Simulation summary

C6HfNb2Ta2Ti [P3m1], under uniaxial strain of -1.2% in the [0001] direction by GGA-PBEsol => average transverse strain 0.306 %
C4Ta3V [C2/m], R-3m-ordered by LDA (VWN) (remark: doubtful: it includes the strain energy of another functional's geometry) => total energy with respect to the P21/m-ordered phase -2.872 meV atom⁻¹
Co2SnSi [Imm2] by MACE-MPA-0 (machine-learned potential) => volume per atom 14.8 Å³/atom
Sn2Ge2SSe3 [Pm], +3.6% shear strain between [010] and [001] by HSE06@PBE => calculated direct gap E_g,dir 1.382 eV
VNbMo2O10 [P4mm], +2.4% shear strain between [001] and [100] by GGA-PBEsol => net magnetic moment μ 0.02 μ_B/atom
MnRu4 [R-3m] by GGA-PBE => density of states within about 0.2 eV of the Fermi energy 1.276 states/eV per atom
ordered Sn0.5Ge0.5 [I-4m2], biaxial ε_∥ = +2.4%, (001) plane by r²SCAN => unit cell dimension a 4.431 Å, c 18.10 Å, mass per unit volume 5.364 g/cc, nearest-neighbor distance averaged over all atoms 2.646 Å, shortest Ge nearest-neighbour distance 2.574 Å, maximum distance from Ge to its first-shell neighbors 2.676 Å
Ag2Cl6Re [R-3], biaxial ε_∥ = -2.4%, (0001) plane by rev-vdW-DF2 => net magnetic moment μ 0.33 μ_B/atom